DFT results

With r²SCAN+rVV10, we obtain for an O atom (bonded to Mo, and to 2 Cu of the surface) of intact adsorbed MoO2Cl2 on bare Cu(100) surface (coverage 0.99 per nm²) (remark: at best metastable, as a reacted form is lower) an internuclear distance of the oxygen-molybdenum bond of 1.78 Å, a min. O-Cu bond length (to surface) of 2.05 Å, a d_max(O–Cu_surf) of 2.09 Å and a perpendicular height above the outermost heavy atom of the adsorbate-free substrate of 1.7 Å. With r²SCAN+rVV10, we obtain for an O atom (bonded to Mo) of intact adsorbed MoOCl4 on bare Rh(111) (coverage 1.01 per nm²) (remark: at best metastable, as a reacted form is lower) an internuclear distance of the oxygen-molybdenum bond of 1.67 Å and a perpendicular height above the outermost heavy atom of the adsorbate-free substrate of 4.3 Å. Calculations on an O atom (bonded to Mo; accepting 2 H bonds from O; one of 2 alike) of intact adsorbed MoO2Cl2 on AlN(0001) with 0.75 ML OH and 0.25 ML H2O together capping every top Al atom (coverage 1.00 per nm²) with r²SCAN+rVV10 (remark: the slab has an unscreened polarization field; the surface is metastable, as it has a lower form) yield an internuclear distance of the oxygen-molybdenum bond of 1.71 Å, a shortest H···acceptor distance among hydrogen bonds accepted from O of 1.75 Å and a perpendicular height above the outermost heavy atom of the adsorbate-free substrate of 1.6 Å. Calculations on an O atom (in Cl2MoO; bonded to Mo, and to Ir of the surface) of the adsorbed product of the step MoO2Cl2 → MoOCl2* + O* on bare Ir(111) (coverage 0.98 per nm²) with r²SCAN+rVV10 (remark: the product may have lower forms) yield an internuclear distance of the oxygen-molybdenum bond of 1.74 Å, a r(O_ads–Ir_surf) of 2.14 Å and a perpendicular height above the outermost heavy atom of the adsorbate-free substrate of 2.2 Å.